Computed values

Crystal  System  Functional  Remark  EB(Cl 2p3/2) (EF = 0, calibrated to one experimental line) [eV]
pristine W(110)  Cl atom (in Cl4Mo; bonded to Mo, and to 3 W of the surface; one of 2 alike) of the adsorbed product of the step MoCl5 → MoCl4* + Cl*, coverage 0.88 per nm²  PBEsol ΔSCF on r²SCAN+rVV10 geometries  its lab check passed, but had no case like this; the product may have lower forms  199.69
pristine Ir(111)  Cl atom (bonded to Ta) of intact adsorbed TaCl5, coverage 0.98 per nm²  RPBE ΔSCF on r²SCAN+rVV10 geometries  its lab check passed, but had no case like this; a charge-transfer final state, so the main line may lie higher  197.99